- reaction Mo(CH3C(O)CC(CH3)O)(acac)2* → Mo(acac)2* + CH3C(O)CC(CH3)O* on Mo(110), acac: acetylacetonate: harmonic transition-state theory on rev-vdW-DF2 (remark: this method missed its lab check on barriers) 200 °C forward rate constant, log10(k/s⁻¹) 6.5, 300 °C forward rate constant, log10(k/s⁻¹) 7.7, 400 °C forward rate constant, log10(k/s⁻¹) 8.6, lg(k$_{rev}$/s⁻¹) at 300 °C, site-normalised, unit coverages -4.7
- solid C3H6Cl6Si3 (SMILES Cl[Si]1(Cl)C[Si](Cl)(Cl)C[Si](Cl)(Cl)C1), molecular crystal in the P$\bar{1}$ structure, primitive cell of 2 formula units: PBE0-D4//rev-vdW-DF2 (remark: the same calculation in rev-vdW-DF2 missed its lab check on differences between like compounds) static energy of sublimation ΔE$_{sub}$, phonons and molecular vibrations excluded 103.1 kJ mol⁻¹, latent heat of sublimation at 298 K 98.6 kJ mol⁻¹, D4 term of the sublimation energy excluding zero-point and thermal effects 116.1 kJ mol⁻¹